First-principles data

amorphous InGaZnO$_{4}$ quenched at 3 K/ps, O atom (bonded to 1 In, 2 Ga and 1 Zn; 2.78 Å from the defect) at an O vacancy holding one H (charge -1; as H on metal; the missing O was bonded to 2 Ga and 1 Zn; nearest metals Ga at 1.6 Å, Zn at 1.7 Å, Ga at 2.1 Å, Ga at 3.1 Å and Zn at 3.5 Å) by r2SCAN (remark: not checked against measurements; a learned potential made the glass; it may ionize in a larger cell; metals trap two of the electrons, and in HSE06 such forms are almost never as stable as charge +1; without the cell's charged background, about 0.2 eV higher per unit of positive charge; with the core hole its sign may differ) => initial-state ΔBE(O 1s) vs. the O mean in the defect-free film -0.08 eV, initial-state chemical shift of the O 1s XPS binding energy from the same atom's defect-free value -0.07 eV